Computed values

ordered Hf0.2Zr0.8N [I4/m, No. 87]; DFT-PBEsol; atomic volume: 11.7 Å^3/atom